Sn₄RhLa₂ (space group Amm2, orthorhombic), (010) facet, 6.9 Å film by HSE06 (remark: doubtful: the cell's symmetry or starting geometry may have kept it from a lower structure) => DOS near EF (about ±0.2 eV) 0.666 states/eV per atom
TaV5W4 (space group P4/mmm) by HSE06 => DOS near EF (about ±0.2 eV) 0.836 states/eV per atom
NiRhRu₄ (space group P3m1, trigonal) by PBEsol => DOS near EF (about ±0.2 eV) 1.023 states/eV per atom, isotropic shear modulus μ (Hill approximation) 160.7 GPa, Young's modulus (Voigt–Reuss–Hill average) 411.8 GPa, elastic stiffness c11 560.5 GPa, elastic stiffness c12 197.3 GPa, elastic stiffness c13 185.5 GPa
InPtY₂ (space group P4/mmm, tetragonal), (110) facet, 10.0 Å film by HSE06 => DOS near EF (about ±0.2 eV) 0.448 states/eV per atom
Zn₂Cu₄Ca (space group I4/mmm, tetragonal), (101) facet, 11.7 Å film by SOGGA (remark: doubtful) => DOS near EF (about ±0.2 eV) 0.318 states/eV per atom
WZrPdSe₆ (space group Cm, monoclinic), two-dimensional structure, 1 layer by HSE06+D3(BJ) => DOS near EF (about ±0.2 eV) 0.203 states/eV per atom
Ag₃Au₂Pd₂ (space group C2/m, monoclinic), (100) facet, 8.8 Å film by vdW-DF-C09 => DOS near EF (about ±0.2 eV) 0.291 states/eV per atom
ordered Sr₀.₃₇₅Ca₀.₆₂₅ (space group R3̄m, rhombohedral), (112̄0) facet, 4.0 Å film by HSE06 (remark: doubtful) => DOS near EF (about ±0.2 eV) 1.445 states/eV per atom
PdHf₂Ge₂ (space group P4/mbm, tetragonal), (100) facet, 9.8 Å film by LDA => DOS near EF (about ±0.2 eV) 0.629 states/eV per atom
AuPd₂Ba (space group R3̄m, rhombohedral), (101̄0) facet, 8.0 Å film by r²SCAN => DOS near EF (about ±0.2 eV) 0.436 states/eV per atom
AgPd₂V (space group P4/mmm, tetragonal), (110) facet, 9.8 Å film by r²SCAN => DOS near EF (about ±0.2 eV) 0.783 states/eV per atom
Sc₆N₅ (space group C2/m, monoclinic), (110) facet, 13.6 Å film by vdW-DF3-opt1 => DOS near EF (about ±0.2 eV) 0.449 states/eV per atom
NpYSb₂ (space group P4/mmm, tetragonal), (110) facet, 6.1 Å film by HSE06 => DOS near EF (about ±0.2 eV) 0.064 states/eV per atom, spin polarization ratio near the Fermi energy 63.79 %, max. atomic spin moment ms 3.935 Bohr magnetons
HfNb2Te6 (space group C2/m), sheet, 2 layers by vdW-DF3-opt1 => DOS near EF (about ±0.2 eV) 0.665 states/eV per atom
NbNi2 (space group I4/mmm) by WC => DOS near EF (about ±0.2 eV) 0.586 states/eV per atom, average Fermi velocity 3.398 10⁵ m/s
SnZrS₂Se₂ (space group C2/m, monoclinic) by LDA => DOS near EF (about ±0.2 eV) 0.256 states/eV per atom
SnCoHf₂ (space group P2₁/m, monoclinic), (100) facet, 16.3 Å film by optB88-vdW => DOS near EF (about ±0.2 eV) 0.783 states/eV per atom
Al₃FeZr₃Si₂ (space group P6̄2m, hexagonal), (101̄0) facet, 5.7 Å film by PBEsol => DOS near EF (about ±0.2 eV) 0.623 states/eV per atom
WTa₃C₃ (space group R3m, rhombohedral), (112̄0) facet, 7.7 Å film by PBEsol => DOS near EF (about ±0.2 eV) 0.573 states/eV per atom
Ti₂SbTe₂ (space group R3̄m, rhombohedral), two-dimensional structure, 1 layer by LDA => DOS near EF (about ±0.2 eV) 0.626 states/eV per atom
Al₂Ca₃Si₂ (space group Immm, orthorhombic), (010) facet, 4.5 Å film by PBEsol => DOS near EF (about ±0.2 eV) 0.982 states/eV per atom
Ti3Zn2Ga (space group P4/mmm), (101) surface, 8.1 Å film by LDA => DOS near EF (about ±0.2 eV) 1.413 states/eV per atom
InTi₂N (space group R3̄m, rhombohedral) by r²SCAN => DOS near EF (about ±0.2 eV) 0.597 states/eV per atom, average Fermi velocity 2.637 10⁵ m/s
ZnNi₂Sc₂, thin (010)-oriented layer, about 8 Å thick (on the ordered crystal's own axes), with Pt for the outermost Ni by optPBE-vdW => DOS near EF (about ±0.2 eV) 0.956 states/eV per atom, max. atomic spin moment ms 0.000 Bohr magnetons
Ti4IrCu, (110) film, about 8 Å thick, with Au for the outermost Cu by HISS => DOS near EF (about ±0.2 eV) 0.361 states/eV per atom, spin polarization ratio near the Fermi energy -18.41 %, max. atomic spin moment ms 1.192 Bohr magnetons
Pt₆Co₅W (space group Cmmm, orthorhombic), (010) facet, 17.0 Å film by PBEsol => DOS near EF (about ±0.2 eV) 1.151 states/eV per atom, spin polarization ratio near the Fermi energy -61.32 %, max. atomic spin moment ms 1.896 Bohr magnetons
Ag₂Pd (space group Pnma, orthorhombic), (001) facet, 9.1 Å film by HISS => DOS near EF (about ±0.2 eV) 0.209 states/eV per atom
YMg₂As₂, thin (112̄0)-oriented layer, about 11 Å thick (on the ordered crystal's own axes) by HISS+SOC => DOS near EF (about ±0.2 eV) 0.382 states/eV per atom
GaAu₂Y₃ (space group P4/mmm, tetragonal), (110) facet, 10.0 Å film by PBEsol => DOS near EF (about ±0.2 eV) 0.726 states/eV per atom
IrNiCu2 (space group P4mm), (110) surface, 9.2 Å film by MGGAC => DOS near EF (about ±0.2 eV) 1.088 states/eV per atom
AuPd₃ (space group I4/mmm, tetragonal), (100) facet, 9.8 Å film by PBEsol => DOS near EF (about ±0.2 eV) 1.596 states/eV per atom
RhTa (space group Pmma, orthorhombic), (100) facet, 13.6 Å film by PBEsol => DOS near EF (about ±0.2 eV) 0.657 states/eV per atom